{"compound": "ordered LiIn0.5Al0.5Se2", "space_group": "I-4, #82", "method": "DFT-PBEsol", "εs": 8.3}
{"compound": "RbCuSe (rubidium copper selenide)", "space_group": "P-6m2, #187", "method": "MS2", "remark": "doubtful: it includes the strain energy of another functional's geometry", "formation enthalpy [eV per atom]": -0.63}
{"compound": "Zr2Ti2PbAs", "space_group": "I4mm", "method": "vdW-DF-C09", "mean density of states in a window of roughly ±0.2 eV centred on EF [states/eV per atom]": 0.841}
{"compound": "MgPd2As (magnesium palladium arsenide)", "space_group": "Fm-3m, #225", "method": "DFT-PBEsol", "lowest q = 0 optical phonon frequency ν_opt (minus sign if imaginary) [cm⁻¹]": 94.90}
{"compound": "CsAgS (cesium silver sulfide)", "space_group": "P6_3/mmc, #194", "method": "PET-OMAD-S (machine-learned potential)", "lowest q = 0 optical phonon frequency ν_opt (minus sign if imaginary) [cm⁻¹]": 48.38}
{"compound": "TiNbAl6", "space_group": "P4/mmm", "method": "vdW-DF3-opt1", "volume per atom [A^3/atom]": 15.7}
{"compound": "Sc-Co-In compound Sc3CoIn2", "space_group": "P4/mmm, #123", "method": "DFT-HSE06", "computed bandgap [eV]": 0.00}
{"compound": "ordered Hg0.2Zn0.8S", "space_group": "I-4, #82", "method": "DFT-HSE06", "computed bandgap [eV]": 2.68}
{"compound": "Cd5Hg2S6Se", "space_group": "Imm2, #44", "system": "+2% uniaxial strain along [100], other dimensions held", "method": "r²SCAN-L", "computed bandgap [eV]": 0.52}
{"compound": "Al-Zr-Sn compound Al6ZrSn", "space_group": "Amm2, #38", "method": "r²SCAN+rVV10", "remark": "doubtful", "mean density of states in a window of roughly ±0.2 eV centred on EF [states/eV per atom]": 0.364}
{"compound": "Ni-Pt-Cu compound NiPt2Cu", "space_group": "Pmmm, #47", "method": "DFT-PBEsol", "mean density of states in a window of roughly ±0.2 eV centred on EF [states/eV per atom]": 1.163, "average band velocity magnitude at EF [10⁵ m/s]": 2.897, "spin polarisation of the electronic states near the Fermi level [%]": -46.01, "Voigt–Reuss–Hill shear modulus [GPa]": 85.27, "polycrystalline Young's modulus (Hill) [GPa]": 228.7, "max. atomic spin moment ms [μB]": 0.784}
{"compound": "MgLu2RhO6 (magnesium lutetium rhodium oxide)", "space_group": "R-3, #148", "method": "DFT-r2SCAN", "density [g/cc]": 8.284, "mean NN distance [Å]": 2.029, "a [Å]": 5.480, "cell parameter along the c axis [Å]": 13.25, "mean bond length between the Rh site and its 6 nearest neighbours [Å]": 1.987}